Simulation summary

ZnGaAlSe3Te [P1, triclinic]
functional: SCAN
remark: doubtful: it includes the strain energy of another functional's geometry
formation energy: -0.7 eV per atom

Hf2TiNbN4 [P3m1, trigonal]
functional: r2SCAN
resistivity from phonons at 300 K (in the basal plane): 157.6 μΩ cm
resistivity from phonons at 300 K (along c): 26.29 μΩ cm
electron-phonon coupling constant λ: 0.787
electrons' mean free path at 300 K: 3.018 nm